Computed values

Rh2ZnIn (P4/mmm) by r2SCAN (remark: metallic, and in good metals electrons carry most of the heat) → electronic thermal conductivity by Wiedemann Franz at 300 K 190 W/(m K), bulk over shear modulus 2.23, longitudinal sound speed 5.20 km/s, transverse sound speed 2.75 km/s, mean sound speed 3.08 km/s, Debye temperature 372 K, minimum lattice thermal conductivity 0.98 W/(m K)
BaAgSi3 (I4mm) by r2SCAN (remark: metallic, and in good metals electrons carry most of the heat) → electronic thermal conductivity by Wiedemann Franz at 300 K 34 W/(m K), bulk over shear modulus 1.62, longitudinal sound speed 4.98 km/s, transverse sound speed 2.90 km/s, mean sound speed 3.22 km/s, Debye temperature 347 K, minimum lattice thermal conductivity 0.79 W/(m K)